Q: What does r²SCAN with spin–orbit coupling give for SrAgSeF in P4/nmm?
A: The Seebeck coefficient along a at zero doping and T = 900 K is -368 μV K⁻¹ and the Seebeck tensor component S$_{cc}$ at 900 K without doping is -900 μV K⁻¹.

Q: What does r²SCAN+rVV10 give for Ag$_{2}$MnSnTe$_{4}$ in I$\bar{4}$2m (evaluated at temperature T = 300 K)?
A: The lattice contribution to the thermal conductivity is 1.0 W m⁻¹ K⁻¹, the lattice thermal conductivity without isotope scattering is 1.0 W m⁻¹ K⁻¹, the κ$_{ph}$ with boundary scattering for 100 nm grains is 0.72 W m⁻¹ K⁻¹, the lattice component of thermal diffusivity is 0.81 mm²/s, the volumetric heat capacity at constant volume is 1.25 MJ/(m³ K) and the anharmonic linewidth/frequency (heat-capacity-weighted, %) is 5.0.

Q: What does HSE06 hybrid DFT give for Ca4P2O in I4/mmm?
A: The ε$_{∞}$ is 6.22, the optical refractive index is 2.49, the refractive index anisotropy (Δn) is 0.077, the sub-bandgap reflectance is 0.183 and the clamped-ion polarisability is 22.9 Å³ per formula unit.

Task: estimate the r²SCAN+U result for Co3(BO3)2 in P21212.
Answer: phonon contribution to the Helmholtz free energy (T = 50 K) 91 meV/atom, phonon contribution to the Helmholtz free energy (T = 100 K) 90 meV/atom, phonon contribution to the Helmholtz free energy (T = 200 K) 83 meV/atom, phonon contribution to the Helmholtz free energy (T = 298 K) 70 meV/atom, phonon contribution to the Helmholtz free energy (T = 600 K) -2 meV/atom and phonon contribution to the Helmholtz free energy (T = 1000 K) -149 meV/atom